Computed values

A neutral vacant K site (VK) in K2ZnPo2 in #72 (30-atom supercell, elemental reference states) was studied in DFT (r2SCAN), where its defect formation energy equals 2.93 eV. A neutral interstitial C atom (C_i) in Mg2BiO4 in #141 (28-atom supercell, elemental reference states) was studied in DFT (r2SCAN) (remark: doubtful), where its defect formation energy equals 0.12 eV. A neutral vacant Ge site (VGe) (next to 3 Si and 1 Sn) in SnGe5Si8 in #8 (42-atom supercell, elemental reference states) was studied in DFT (LDA) (remark: doubtful: it includes the strain energy of another functional's geometry), where its defect formation energy equals 2.11 eV. Within r²SCAN+SOC, a neutral vacant Ti site (VTi) (site 2 of 2) in Ti4AgAl5 in #123 (40-atom supercell, elemental reference states) is found to have a defect formation energy of 1.90 eV. A neutral vacant Lu site (VLu) in LuScZrO5 in #36 (32-atom supercell, elemental reference states) was studied in hybrid DFT (HSE06), where its defect formation energy equals 14.29 eV. A neutral vacant Zr site (VZr) (site 1 of 4) in ZrSiC2 in #156 (48-atom supercell, elemental reference states) was studied in DFT (PBEsol), where its defect formation energy equals 7.55 eV. Within N12, a neutral vacant Al site (VAl) (next to 4 P) in In5Al2N2P5 in #44 (28-atom supercell, elemental reference states) (remark: doubtful: it includes the strain energy of another functional's geometry) is found to have a defect formation energy of 4.36 eV. A neutral vacant Na site (VNa) (site 4 of 4) in Na4FeO3 in #9 (32-atom supercell, elemental reference states) was studied in optB88-vdW (remark: doubtful: it includes the strain energy of another functional's geometry), where its defect formation energy equals 1.54 eV. A neutral vacant Al site (VAl) (site 3 of 3) in PtNi5Al6 in #123 (48-atom supercell, elemental reference states) was studied in DFT (PBEsol), where its defect formation energy equals 2.81 eV. A neutral Te-on-S antisite (TeS) (site 5 of 5) in ordered MoS1.25Te0.75 in #6 (24-atom supercell, elemental reference states) was studied in HSE06+D3(BJ) (remark: doubtful: it includes the strain energy of another functional's geometry), where its defect formation energy equals 0.70 eV. A neutral S vacancy in Cd2OS in Cmc21 (32-atom cell, from the pure elements) was studied in hybrid DFT (HSE06) (remark: doubtful: it includes the strain energy of another functional's geometry), where its defect formation energy equals 2.07 eV. A neutral Ni vacancy in NbNiCuAl in F-43m (32-atom cell, from the pure elements) was studied in SevenNet-0 (machine-learned potential), where its defect formation energy equals 1.41 eV.